Computed values

With DFT-PBEsol, we obtain for a rutile TiO2 supercell (16 formula units) with 1 Er and 1 Ta substituting for Ti atoms (stress-free monoclinic cell (Cm), most stable ordering examined, axes of the rutile prototype with a ≤ b, constant-strain values for one domain at 0 K) (remark: the same calculation in r2SCAN+rVV10 missed its lab check; the rutile cell can't hold a distortion that may lower it; functionals disagree on how polar it is; undoped rutile TiO2 comes out much too soft) a secant permittivity along b between ±1 MV/cm of 276, a change in b-axis polarization from 0 to 1 MV/cm, for the stiffer sign of the field of 24.20 μC cm⁻², a charged energy density for a b-axis field of 1 MV/cm with the dielectrically stiffer polarity of 11.11 J/cm³, an induced dipole moment per unit volume at 1 MV/cm along the dielectrically softer sense of b of 24.54 μC cm⁻² and a volumetric capacitive energy density at 1 MV cm⁻¹ along b, for the field sign giving the larger induced polarization of 11.20 J/cm³.
With r2SCAN+rVV10 with PBEsol's Born charges and ε∞, we obtain for a rutile TiO2 supercell (16 formula units) with 2 In and 1 Mo substituting for Ti atoms (lowest-energy configuration found, relaxed to zero stress, space group P1, ideal rutile axes with a ≤ b, single domain at 0 K and constant strain) (remark: this method missed its lab check; the rutile cell can't hold a distortion that may lower it; undoped rutile TiO2 comes out much too soft) a large-signal permittivity along c over ±1 MV/cm of 170, an electric polarisation induced by a 1 MV/cm field in the less polarisable sense of the c axis of 14.48 μC cm⁻², a dielectric energy density at 1 MV/cm along the stiffer of the ±c directions of 6.98 J/cm³, an electric polarisation induced by a 1 MV/cm field in the more polarisable sense of the c axis of 15.43 μC cm⁻² and an ESD at 1 MV/cm (along c, softer polarity) of 7.53 J/cm³.